According to r2SCAN+rVV10, perovskite SrZrO3 with 1 N for O and 1 F for O in 8 formula units (lowest arrangement found, stress-free, space group P1) (remark: not checked against measurements) has a proportion of the valence band edge derived from nitrogen states of 0.48, a proportion of the valence band edge derived from oxygen states of 0.38, a proportion of the valence band edge derived from zirconium states of 0.07, a proportion of the valence band edge derived from strontium states of 0.06, a CBM Zr fraction of 0.85 and a CBM Sr fraction of 0.08.